Q: What does r2SCAN give for c-S2Ti?
A: The field gradient Vzz (Ti) is 0.87 ×10²¹ V/m², the field gradient's asymmetry (Ti) is 0.00, the quadrupole coupling size (Ti) is 5.18 MHz, the highest NQR line (Ti) is 1.11 MHz, the field gradient Vzz (S) is -1.45 ×10²¹ V/m² and the field gradient's asymmetry (S) is 0.00.

Q: What does r2SCAN give for VRu2Pt (space group P4/mmm)?
A: The absorption of a small sphere in water (400 to 700 nm) is 6.3 μm²/μm³ and the absorption of a small sphere in water (700 to 1350 nm) is 2.5 μm²/μm³.

Q: What does r2SCAN give for Ca4H5N (space group No. 71)?
A: The mean electron effective mass is 0.95 electron masses.

Q: What does r2SCAN give for Ni2NpSi2 (space group No. 139)?
A: The mean Bader charge (Np) is 1.49 e, the mean Bader charge (Ni) is -0.53 e and the mean Bader charge (Si) is -0.22 e.

Task: estimate the r²SCAN+rVV10 shifted to the HSE06 gap result for Tl2ZnBr8 (space group C2/m).
Answer: refractive index at 589 nm (along b) 2.14, refractive index at 589 nm (at 32° from a) 2.31 and refractive index at 589 nm (at 32° from c) 2.35

Task: estimate the r²SCAN+rVV10 shifted to the HSE06 gap result for C30H24MnN4O8 (space group No. 2).
Answer: refractive index at long wavelengths 1.78, electronic permittivity 3.18, refractive index at 589 nm 1.84, birefringence at long wavelengths 0.452, birefringence at 589 nm 0.512 and onset of direct absorption at 1 per μm 2.59 eV

Q: What does r2SCAN give for AuLa5Ru2 (space group No. 140)?
A: The electrons per atom (filled shells, Au 5d) is 9.6 and the band centre from the Fermi level (filled shells, Au 5d) is -4.72 eV.

Task: estimate the r²SCAN+U result for CrS2IO8 (space group C2/m).
Answer: formation energy -1.46 eV per atom

Task: estimate the r2SCAN result for Mo5V4Zr (space group No. 123).
Answer: elastic constant (C11) 335 GPa, elastic constant (C12) 158 GPa, elastic constant (C13) 147 GPa, elastic constant (C33) 317 GPa, elastic constant (C44) 26.1 GPa and elastic constant (C66) 20.3 GPa

Q: What does r²SCAN+U give for K2Pu3O8(SeO3)2 (space group P-1)?
A: The net magnetic moment is 0.29 μB per atom.

Q: What does HSE06 give for Br6CrIn (space group No. 5)?
A: The calculated least direct gap is 3.25 eV.

Q: What does HSE06 give for O4PbSiSr (space group No. 19)?
A: The calculated band gap is 4.95 eV.